Within r2SCAN meta-GGA, AlGaRu2Ge in I4mm is found to have a ΔE_f of -0.48 eV per atom.

AgY4Na3Se6S2 in P2/m was studied in r2SCAN meta-GGA, where its ΔE_f equals -1.88 eV per atom.

Ti7Sc8N14 in P-1 was studied in r2SCAN meta-GGA, where its ΔE_f equals -2.02 eV per atom.

Within HSE06+D3, In2AgSbTe2 in I-4m2 is found to have a ΔE_f of -0.23 eV per atom.

Within B3LYP, Sn12Ge11TeO48 in P-1 is found to have a ΔE_f of -1.55 eV per atom.

Within DFT (PBEsol), Mg34ThB70 in P6/m is found to have a ΔE_f of -0.13 eV per atom.

thallium magnesium fluoride in Fd-3m was studied in r²SCAN+rVV10, where its ΔE_f equals -3.07 eV per atom.

Mn4CoPb2 in I4/mcm was studied in r2SCAN meta-GGA, where its ΔE_f equals 0.05 eV per atom.

Pt50LaBa in R-3 was studied in r2SCAN meta-GGA, where its ΔE_f equals -0.02 eV per atom.

Within HSE06 hybrid DFT, ZrScLaBaO6 in R3 is found to have a ΔE_f of -3.51 eV per atom.

nickel orthovanadate in P4_332 was studied in r²SCAN+U, where its ΔE_f equals -1.88 eV per atom.

Within r2SCAN meta-GGA, SnHf in Cmcm is found to have a ΔE_f of -0.24 eV per atom.

Within r2SCAN meta-GGA, HfNiAs in P-6m2 (no spin) is found to have a ΔE_f of -0.85 eV per atom.

Mg15BePbSi15As24P8 in P1 was studied in r²SCANh, where its ΔE_f equals -0.43 eV per atom.

Within r2SCAN meta-GGA, ordered Na0.25Li0.75MgSbO4 in C2 is found to have a ΔE_f of -2.14 eV per atom.

HfBi2O4S in P4/mmm was studied in r2SCAN meta-GGA, where its ΔE_f equals -2.02 eV per atom.